Simulation summary

rev-vdW-DF2 predicts that solid Zn4(C4H10NO)4(Me)4 (C4H10NO has SMILES CCN([O-])CC) (molecular crystal, space group P21/c, 4 formula units per primitive cell) has a mean Zn-O bond length of 2.071 Å, a mean Zn-C bond length of 1.980 Å, a mean Zn-N bond length of 2.155 Å, a shortest intermolecular O-H contact of 2.38 Å, a shortest intermolecular H-H contact of 2.14 Å and a shortest intermolecular C-H contact of 2.79 Å.